First-principles data

NbSi$_{4}$CGe$_{4}$ (space group R3m, no. 160) by r2SCAN+rVV10 => D(E) averaged from about 0.2 eV below to about 0.2 eV above E$_{F}$ 0.395 states/eV per atom
CoMnLa (space group Imma, no. 74), -1.5% biaxial strain in the (001) plane by LDA (VWN) => D(E) averaged from about 0.2 eV below to about 0.2 eV above E$_{F}$ 0.933 states/eV per atom, spin polarization ratio near the Fermi energy -9.95 %, largest single-site spin moment (m$_{max}$) 2.601 μB
Cu$_{3}$Co$_{3}$Fe$_{2}$ (space group P4mm, no. 99), +3.6% biaxial strain in the (001) plane by GGA-PBE => D(E) averaged from about 0.2 eV below to about 0.2 eV above E$_{F}$ 0.787 states/eV per atom, spin polarization ratio near the Fermi energy -60.89 %, largest single-site spin moment (m$_{max}$) 2.740 μB, elastic strain energy 9.584 meV/atom, mean in-plane normal stress in the tension-positive convention 3.250 GPa
TaHfSi$_{2}$ (space group R$\bar{3}$m, no. 166), +1% uniaxial strain along [11-20] by GGA-PBE => D(E) averaged from about 0.2 eV below to about 0.2 eV above E$_{F}$ 0.528 states/eV per atom, mean Fermi speed 4.755 10⁵ m/s
AlCo$_{2}$Mo (space group Fm$\bar{3}$m, no. 225) by LDA => D(E) averaged from about 0.2 eV below to about 0.2 eV above E$_{F}$ 1.140 states/eV per atom, mean Fermi speed 2.089 10⁵ m/s, spin polarization ratio near the Fermi energy -33.68 %, C$_{11}$ 241.3 GPa, C$_{12}$ 244.3 GPa, C$_{44}$ 121.2 GPa
CaFeO2 (space group P4/mmm) by r²SCAN => D(E) averaged from about 0.2 eV below to about 0.2 eV above E$_{F}$ 0.278 states/eV per atom, mean Fermi speed 3.777 10⁵ m/s, spin polarization ratio near the Fermi energy -64.26 %, largest single-site spin moment (m$_{max}$) 3.391 μB
Sn$_{2}$Cu$_{3}$Pd$_{3}$ (space group R3m, no. 160), on the lattice of Co3Cu3Sn2 by GGA-PBEsol => D(E) averaged from about 0.2 eV below to about 0.2 eV above E$_{F}$ 0.308 states/eV per atom
Ni$_{3}$FeB$_{2}$ (space group Fmm2, no. 42), +3% uniaxial strain along [010] by GGA-PBEsol (remark: not the ground state) => D(E) averaged from about 0.2 eV below to about 0.2 eV above E$_{F}$ 0.804 states/eV per atom, spin polarization ratio near the Fermi energy -29.27 %, largest single-site spin moment (m$_{max}$) 1.854 μB, elastic strain energy 7.266 meV/atom, uniaxial stress (tension positive) 8.832 GPa
Sn$_{2}$Cu$_{3}$Ni$_{3}$ (space group R$\bar{3}$m, no. 166), at 15 GPa by GGA-PBE => D(E) averaged from about 0.2 eV below to about 0.2 eV above E$_{F}$ 0.422 states/eV per atom
Sn$_{2}$Pd$_{3}$Sb$_{2}$ (space group Cm, no. 8) by GGA-PBEsol => D(E) averaged from about 0.2 eV below to about 0.2 eV above E$_{F}$ 0.361 states/eV per atom
NiAs-type BiPt, at 3 GPa by rev-vdW-DF2 => D(E) averaged from about 0.2 eV below to about 0.2 eV above E$_{F}$ 0.472 states/eV per atom, mean Fermi speed 8.830 10⁵ m/s
B2 ScAg (space group Pm-3m) by r²SCAN => D(E) averaged from about 0.2 eV below to about 0.2 eV above E$_{F}$ 0.704 states/eV per atom, mean Fermi speed 5.289 10⁵ m/s
Hf2Zr2TiN5 (space group I4mm), +2.4% shear strain between [001] and [110] by LDA => D(E) averaged from about 0.2 eV below to about 0.2 eV above E$_{F}$ 0.353 states/eV per atom, elastic strain energy 2.447 meV/atom, τ$_{shear}$ 3.062 GPa
RuMoCN (space group P-6m2) by LDA => D(E) averaged from about 0.2 eV below to about 0.2 eV above E$_{F}$ 0.679 states/eV per atom
Al$_{5}$WTi$_{2}$ (space group Pmm2, no. 25), +2% biaxial strain in the (001) plane by GGA-PBEsol => D(E) averaged from about 0.2 eV below to about 0.2 eV above E$_{F}$ 0.560 states/eV per atom, elastic strain energy 6.022 meV/atom, mean in-plane normal stress in the tension-positive convention 3.140 GPa
HfTiV2Si4 (space group Pm), +4.5% shear strain between [100] and [010] by PW91 => D(E) averaged from about 0.2 eV below to about 0.2 eV above E$_{F}$ 0.648 states/eV per atom